DFT results

Compound & Case & Method & Remark & Result \\
\hline
aqueous Ge–Sn oxidation reaction between H$_{2}$O$_{2}$ and the GeF$_{3}$–SnH$_{3}$ molecular cluster model of GeSn & 3 additional explicit water molecules, 1 M etchant, stepwise oxidation & r2SCAN-D4/SMD//B3LYP-D4 & this method missed its lab check & relative free energy ΔG of the adduct IM1 at 25 °C (separated reactants taken as zero) 22.5 kJ/mol; Gibbs energy of the second transition state relative to the separated reactants (Sn-O forms, Ge-Sn breaks and Ge-O breaks, 25 °C) 71.0 kJ/mol; Gibbs free energy of the second intermediate (bond cleaved, nothing in its place) relative to the separated reactants at 25 °C 24.8 kJ/mol; Gibbs energy of the third transition state relative to the separated reactants (Sn-O forms and Sn-O breaks, 25 °C) 57.5 kJ/mol; Gibbs free energy of INT3 relative to the free reactants at 25 °C (bond broken, nothing put in its place) 35.2 kJ/mol \\
Hf-N bond-breaking reaction in wet etching of an oxidized hafnium nitride surface (modeled as the cluster Hf(OH)$_{3}$-NHHf(OH)$_{3}$) by aqueous HF$_{2}$⁻ & 1 M etchant, 3 more waters treated explicitly, bond from the metal to the incoming group forms first & PBE0-D3(BJ)/SMD//B3LYP-D4 & this method missed its lab check; includes the metal's uptake of water; the metal may hold too few waters; forms with a further bridge, which can be much lower, were left out & ΔG of the first intermediate (bond unbroken, new non-aqua ligand on the metal) vs. separated reactants at 25 °C -169.9 kJ/mol; ΔG‡(TS2) with respect to the separated reactants for Hf–F bond formation at 25 °C -137.3 kJ/mol; ΔG(separated reactants → Int2) at 25 °C, with the bond still intact and a new ligand other than water on the metal -210.0 kJ/mol; relative free energy of the product complex (PC) at 25 °C, with the sum of the isolated reactants set to zero -263.2 kJ/mol \\